When Ca2SrHf2O7 in #139 is calculated with PBEsol, the formation energy from the elements is -3.26 eV atom⁻¹.
When Ba2Ca2O2SeTe in #156 is calculated with SevenNet-0 (machine-learned potential), the formation energy from the elements is -2.21 eV atom⁻¹.
When K3GaP2O8 in #12 is calculated with LDA (remark: doubtful: it includes the strain energy of another functional's geometry), the formation energy from the elements is -2.54 eV atom⁻¹.
We ran PBEsol on Mg4Nb2PdAu5 in #139 and found that its formation energy from the elements is -0.44 eV atom⁻¹.
We ran r²SCAN on Cs3Rb3H3BrCl2 in #8 and found that its formation energy from the elements is -1.21 eV atom⁻¹.
When Mg2Hf3Cu in P4/mmm is calculated with PBEsol, the formation energy from the elements is 0.11 eV atom⁻¹.
We ran PBEsol on MgB2SiO6 in R-3 and found that its formation energy from the elements is -2.65 eV atom⁻¹.
We ran HSE06 on Li2HfZn2In in #139 and found that its formation energy from the elements is -0.19 eV atom⁻¹.
When Cs2Rb3LiF6 in #5 is calculated with r²SCAN, the formation energy from the elements is -2.81 eV atom⁻¹.
We ran SevenNet-0 (machine-learned potential) on ZrMoGe4 in Cmmm and found that its formation energy from the elements is -0.30 eV atom⁻¹.
When HfRhCuSn in #216 is calculated with r2SCAN-L, the formation energy from the elements is -0.47 eV atom⁻¹.
When PdFe8 in #139 is calculated with optB88-vdW (remark: doubtful: it includes the strain energy of another functional's geometry), the formation energy from the elements is 0.04 eV atom⁻¹.
We ran PET-OMat-S (machine-learned potential) on Y2TiNbSi2 in #115 and found that its formation energy from the elements is -0.67 eV atom⁻¹.
When ScGe2SbS5 in #8 is calculated with r²SCAN, the formation energy from the elements is -0.75 eV atom⁻¹.
When ordered MgSi0.5Ge0.5O3 in #146 is calculated with PBEsol, the formation energy from the elements is -2.56 eV atom⁻¹.
When K2SICl3Br2 in #42 is calculated with r²SCAN, the formation energy from the elements is -1.03 eV atom⁻¹.